At the r2SCAN + SOC level, orthorhombic Cu1 In1 S4 Y2 (Cmcm) (remark: The undoped crystal's own electrons and holes change the coefficient by 10 μV/K or more up to 10¹⁸ per cm³ at 900 K, and the second set's often at heavier doping and lower temperature too. Those values hang on the gap, and on giving electrons and holes the same relaxation time. r2SCAN usually makes a gap too narrow. HSE06 gives these bands a gap of 1.35 eV) shows an intrinsic Seebeck coefficient at 600 K of -110 uV/K and an intrinsic Seebeck coefficient at 900 K of -130 uV/K.
At the HSE06 + SOC level, trigonal I7 Nb3 Te1 (P3m1) shows a Seebeck tensor component Saa at 600 K without doping of 46 uV/K, a Seebeck tensor component Saa at 900 K without doping of -9 uV/K, a Sc (undoped, 600 K) of -669 uV/K and a Sc (undoped, 900 K) of -500 uV/K.
According to r2SCAN + SOC, monoclinic magnesium sesquicarbide (C2/m) has an intrinsic Seebeck coefficient at 900 K of -488 uV/K.
At the r2SCAN + SOC level, monoclinic Se6 Sn2 Te1 (C2/m) (remark: The undoped crystal's own electrons and holes change the coefficient by 10 μV/K or more up to 10¹⁹ per cm³ at 600 K and up to 10²⁰ at 900 K, and the second set's often at heavier doping and lower temperature too. Those values, of which some even have their sign reversed, hang on the gap, and on giving electrons and holes the same relaxation time. r2SCAN usually makes a gap too narrow. HSE06 gives these bands a gap of 0.58 eV) shows an intrinsic Seebeck coefficient at 300 K of -128 uV/K, an intrinsic Seebeck coefficient at 600 K of -77 uV/K and an intrinsic Seebeck coefficient at 900 K of -61 uV/K.